When surface Ni(CH2CHCH2)2 splitting into Ni(CH2CHCH2) and CH2CHCH2, all adsorbed, on Al/Ni-terminated NiAl(110) precovered with 2.1 CH3CH(CH2)CH3 per nm² (in-plane cell area 0.94 nm²) is calculated with optB88-vdW//rev-vdW-DF2 (remark: the same calculation in rev-vdW-DF2 missed its lab check on clean surfaces' barriers), the transition-state energy relative to the adsorbed reactant is 0.05 eV, the transition-state energy relative to the gas-phase reactant is -0.81 eV and the transition-state destabilization relative to the clean surface, both energies referenced to the gas (positive = less stable) is 0.14 eV.
We ran r2SCAN with HSE06 band edges + a polaron self-interaction correction on a substitutional Cd impurity at the Nb site in ferroelectric lithium niobate (space group #161) (remark: the host's gap is unsure; the carriers probably lie mostly on the host's atoms) and found that its transition level ε(+1/-2) measured from the VBM is 1.53 eV, its transition level ε(+1/-2) measured down from the CBM is 3.50 eV, its transition level ε(-2/-3) measured from the VBM is 1.58 eV and its transition level ε(-2/-3) measured down from the CBM is 3.45 eV.
When the decomposition of chemisorbed or physisorbed CH3CNCH2 to surface-bound CH3CNCH and H on Co/Si-terminated CoSi2(110) is calculated with rev-vdW-DF2, the d_TS(C-H), breaking bond is 1.71 angstrom, the imaginary frequency of the transition state (magnitude, rigid slab) is 724 1/cm, the q_Bader(ads) at the TS is -1.88 e and the ZPVE correction to the forward barrier height is -0.16 eV.
When an In atom (neighbours O at 2.08, 2.12, 2.13 and 2.25 Å; H at 1.76 Å; nearest metal In at 3.14 Å; 1.76 Å from the defect) at an O vacancy holding one H (charge +1; as H on metal; the missing O was bonded to 2 In and 1 Ga; nearest metals In at 1.8 Å, In at 2.2 Å, Ga at 2.8 Å, In at 3.2 Å and In at 3.6 Å) in non-crystalline In–Ga–Zn oxide with [In]:[Ga]:[Zn] = 10:1:1 is calculated with r2SCAN ΔSCF (remark: not checked against measurements; a learned potential made the glass; without the cell's charged background, about 0.2 eV higher per unit of positive charge), the In 3d chemical shift in binding energy, referenced to the average of all In sites in the defect-free film is 0.37 eV.